{"compound": "added Ni atom in a-SiCN:H (H content 39 at.%)", "system": "for q = 0, averaged over cells with only the lowest-energy site of each counted", "method": "PBEsol on r2SCAN geometries", "remark": "not checked against measurements; the glass is a bond-switching model", "solution energy (against bulk Ni) [eV]": 1.41, "solution energy (against a free Ni atom) [eV]": -4.05}